Formula & Space group & System & Functional & Result & expt. \\
\hline
cubic strontium titanium trioxide & - & - & HSEsol & calculated E$_{g}$ 3.2 eV & band gap = 3.2 eV (bulk) \\
W$_{5}$Ta & Cmmm & - & SevenNet-l3i5 (machine-learned potential) & cell volume per atom 16 Å3/atom & - \\
TiW$_{3}$ & Cmmm & - & WC & electronic DOS in a window of about ±0.2 eV centered on the Fermi energy 0.768 states/eV per atom; Fermi-surface average of v$_{F}$ 4.728 10⁵ m/s & - \\
GeSc$_{2}$TiO$_{6}$ & R3 & +2% biaxial strain parallel to (0001) & PET-OMAD-S+D3(BJ) (machine-learned potential) & cell volume per atom 12 Å3/atom & - \\